Simulation summary

formula & system & theory & remark & p-type Schottky barrier with polarisation pointing towards the interface [eV] \\
\hline
a shorted capacitor of polar (Pca21) HfO2 (001) between N-ended NbN(111) electrodes & 8 cation planes thick, rock-salt NbN strained to fit the film, abrupt single-domain model, polarization counted from cubic fluorite & r²SCAN+rVV10 & the same calculation in HSE06 missed its lab check; an electrode reconstructed & 0.70 \\
a shorted capacitor of polar (Pca21) ZrO2 (001) between N-ended MoN(0001) electrodes & 8 cation planes thick, NiAs-type MoN strained to fit the film, abrupt single-domain model, polarization counted from cubic fluorite & TASK on r²SCAN+rVV10 geometries & the same calculation in HSE06 missed its lab check; the electrode is strained by up to 7.6%; an electrode reconstructed & 1.24 \\
short-circuited TaN(111)/HfO$_{2}$(001)/TaN(111) capacitor with a polar Pca2_1 film and N-terminated electrodes & 8-cation-layer film, NaCl-type TaN coherently strained to it, single domain, atomically abrupt interfaces, cubic fluorite as the polarization reference & HSE06 band edges on the r²SCAN+rVV10 line-up & this method missed its lab check; an electrode reconstructed & 2.25 \\